Calculated properties

crystal, space group, case, method, hole effective mass (harmonic mean over directions) [mₑ]
CuPS3, P4_2/mnm, at a pressure of 3 GPa, r2SCAN, 1.341
CdI2-type SiS2, P-3m1, -, rMS-RPBEl, 0.502